Computed values

formula; symmetry; system; method; remark; result; experimental value
La₂BiTe; R-3m; Te-site Se, 1 in every 7 substituted; PBEsol; -; density of states within about 0.4 eV of the Fermi level 0.484 states/eV per atom; -
Hf₂SiAsTe₂; -; neutral Hf-on-Te antisite in a sheet, supercell size: 54 atoms; AM05; -; density of states within about 0.4 eV of the Fermi level 0.303 states/eV per atom; -
Zr₅Sb₃Se; P6₃/mcm; Se-site S, 1 in every 4 substituted; SOGGA; -; density of states within about 0.4 eV of the Fermi level 0.559 states/eV per atom; -
Sc5Pd4Au; P4/mmm; -; r2SCAN-L; -; density of states within about 0.4 eV of the Fermi level 0.744 states/eV per atom; -
Cu₃AsS₄; P-43m; -; r2SCAN+SOC; -; density of states within about 0.4 eV of the Fermi level 0.362 states/eV per atom; -
Zr₆CuBi₂; P-62m; Bi-site Pb, x_Pb = 25%; HSE12s+SOC; -; density of states within about 0.4 eV of the Fermi level 0.670 states/eV per atom; -
NbPtSi; Pnma; Pt-site Ir, 1 in every 8 substituted; HSE12s; -; density of states within about 0.4 eV of the Fermi level 0.408 states/eV per atom; -
Y4SnPTe2; P2/m; neutral P-on-Te antisite (site 2 of 2), 32-atom cell; HLE17; -; density of states within about 0.4 eV of the Fermi level 0.302 states/eV per atom; -
Sn₄S₄Te₃Se; Pm; -; r2SCAN+D3(BJ); -; "density of states within about 0.4 eV of the Fermi level 0.136 states/eV per atom; energy of mixing from SnSSe and SnSTe in the Pmc21 structure 7.946 meV/atom"; -
La₅InTe₄; I4/m; Te-site P, 1 in every 16 substituted; LDA; -; density of states within about 0.4 eV of the Fermi level 0.467 states/eV per atom; -
Ca₆Al₂O; C2/m; neutral O self-interstitial, supercell size: 36 atoms; r²SCAN; -; density of states within about 0.4 eV of the Fermi level 0.620 states/eV per atom; -
hP12-WB2; P63/mmc; Ga substituting for B (site 1 of 3), 3.12% Ga; r²SCAN; -; density of states within about 0.4 eV of the Fermi level 0.261 states/eV per atom; -
CaNi4Au8; C2/m; Pt substituting for Au (14-fold site), 1 in 16; PBEsol; -; density of states within about 0.4 eV of the Fermi level 0.810 states/eV per atom; -
Nb₆RhAu; Pm-3; -; OFR2; -; density of states within about 0.4 eV of the Fermi level 1.016 states/eV per atom; -
Mg₂TaPd₉; P4/mmm; -; MS-PBEl; -; density of states within about 0.4 eV of the Fermi level 0.699 states/eV per atom; -
Ta₂Si; Pnma; -; OFR2; -; density of states within about 0.4 eV of the Fermi level 0.354 states/eV per atom; -
Cs₂HgF₅; P4/mmm; Hg-site Al, 1 in every 4 substituted; r²SCAN; -; density of states within about 0.4 eV of the Fermi level 0.316 states/eV per atom; -
TiCr2; Fd-3m; Sb substituting for Ti, 25% Sb; LDA; -; density of states within about 0.4 eV of the Fermi level 0.710 states/eV per atom; -
MnFe₃Co₃Pt; P4mm; neutral Fe-on-Pt antisite, supercell size: 32 atoms; r²SCAN; not the ground state; "density of states within about 0.4 eV of the Fermi level 0.804 states/eV per atom; spin polarisation near the Fermi level -60.55 %; net spin moment of the cell 71.88 μB; largest spin moment on one atom 3.479 μB"; -
V₄Fe₃CoPt₂Ni₆; C2; -; PBEsol; -; "density of states within about 0.4 eV of the Fermi level 0.939 states/eV per atom; spin polarisation near the Fermi level -14.19 %; largest spin moment on one atom 2.669 μB; energy of mixing from V2Fe2PtNi3 and V2Co2PtNi3 in the I4mm structure -7.959 meV/atom"; -
Y₅Zr₃N₈; R-3m; neutral vacant Y site (site 2 of 3), supercell size: 32 atoms; r²SCAN; -; density of states within about 0.4 eV of the Fermi level 0.132 states/eV per atom; -
UAs; Fm-3m; -; r²SCAN; -; "density of states within about 0.4 eV of the Fermi level 1.279 states/eV per atom; spin polarisation near the Fermi level 78.16 %; largest spin moment on one atom 2.496 μB"; ordered moment 1.93 μB (rock-salt, for U, antiferromagnetic phase between 66 and 128 K, neutron diffraction)
Zr₃InC; Pm-3m; Zr-site Nb, x_Nb = 16.7%; TM; -; density of states within about 0.4 eV of the Fermi level 0.603 states/eV per atom; -
MgLa₂YO; P4/mmm; O-site N, 1 in every 6 substituted; HISS; -; density of states within about 0.4 eV of the Fermi level 0.695 states/eV per atom; -
Ru2Ni3CuAl6; P4mm; neutral Ru vacancy (site 1 of 2), 48-atom cell; r2SCAN+rVV10; -; density of states within about 0.4 eV of the Fermi level 0.370 states/eV per atom; -
MgCr6P4; P-6m2; neutral Cr-on-P antisite (6-fold site), 33-atom cell; r²SCAN; doubtful; "density of states within about 0.4 eV of the Fermi level 0.741 states/eV per atom; spin polarisation near the Fermi level 6.91 %; net spin moment of the cell 21.56 μB; largest spin moment on one atom 2.000 μB"; -
Fe₂PtNi₅; R3m; Fe-site Ru (next to 6 Fe and 6 Ni), x_Ru = 25%; BEEF-vdW; -; "density of states within about 0.4 eV of the Fermi level 1.292 states/eV per atom; spin polarisation near the Fermi level -49.87 %; net spin moment of the cell 14.34 μB; largest spin moment on one atom 2.761 μB"; -
HfTa2Ge2; P4/mbm; -; mBEEF; -; density of states within about 0.4 eV of the Fermi level 0.332 states/eV per atom; -
Zr₂TaSnSe₈; -; freestanding sheet; r²SCAN; -; density of states within about 0.4 eV of the Fermi level 0.219 states/eV per atom; -
L12 VPt₃; -; Pt-site Mg, x_Mg = 4.17%; HSE06; -; "density of states within about 0.4 eV of the Fermi level 0.395 states/eV per atom; spin polarisation near the Fermi level 28.68 %; largest spin moment on one atom 1.878 μB"; -
BaYMnS4; P21/m; -; HSE06; -; "density of states within about 0.4 eV of the Fermi level 0.059 states/eV per atom; spin polarisation near the Fermi level 98.86 %; largest spin moment on one atom 3.754 μB"; -
CaRu2BSi2; P4/mmm; -; LDA; -; density of states within about 0.4 eV of the Fermi level 0.325 states/eV per atom; -